Task: estimate the LDA result for a nanosheet of HfWSe₂Te₂.
Answer: density of states within about 0.2 eV of the Fermi level 0.604 states/eV per atom

Task: estimate the PBEsol result for NaLiBi2O6 (Cmmm) (on the lattice of NaLiNb2O6).
Answer: density of states within about 0.2 eV of the Fermi level 0.023 states/eV per atom

Q: What does PBE+D3 give for MgAlCH (#123) (+1.5% uniaxial strain parallel to [110])?
A: The density of states within about 0.2 eV of the Fermi level is 0.105 states/eV per atom, the energy relative to the unstrained cell is 0.900 meV/atom and the uniaxial stress, positive in tension is 2.123 GPa.

Q: What does PBE give for TiVSi₄ (#22) (+2% biaxial strain parallel to (100))?
A: The density of states within about 0.2 eV of the Fermi level is 0.383 states/eV per atom, the energy relative to the unstrained cell is 12.90 meV/atom and the mean in-plane stress, positive in tension is 7.007 GPa.